DFT results

According to ωB97M-V/SMD//B3LYP-D4 with no outer waters, aqueous [Ce(C5H7O2)2(H2O)4]⁺ (square antiprismatic, doublet, ligand bound by 4 carbonyl O; ligand, in any protonation state: acetylacetonate) has a lowest Wiberg bond order from Ce to the ligand's carbonyl O of 0.42, a highest Wiberg bond order from Ce to the ligand's carbonyl O of 0.45, a lowest Ce–O(H2O) WBI of 0.25 and a WBI_max(Ce–OH₂) of 0.26.